monoclinic zirconia, complex of a substitutional nitrogen impurity at the oxygen site and a substitutional silicon impurity at the zirconium site (NO–SiZr), charge -1, on the O site with 4 Zr at 2.15 to 2.27 Å, atom: Zr with 6 O at 2.09 to 2.24 Å and 1 N at 2.28 Å, 2.3 Å from the defect / PBEsol ΔSCF on r2SCAN geometries (remark: such values missed their lab check, which had only other elements) / core-level Zr 3d binding-energy shift (relative to the perfect crystal) -0.40 eV
Mo(110)-(2×1) with 0.5 ML of O in threefold hollow sites, C atom (in C2H6N; bonded to 3 H and N; one of 2 alike) of the adsorbed product of the step Ti(NMe2)4 → Ti(NMe2)3* + NMe2*, adsorbate coverage of 0.89 per nm² / PBEsol ΔSCF on r2SCAN+rVV10 geometries (remark: its lab check passed, but had no case like this; the product may have lower forms) / core-level C 1s binding energy (from the Fermi level, calibrated to one measured line) 285.18 eV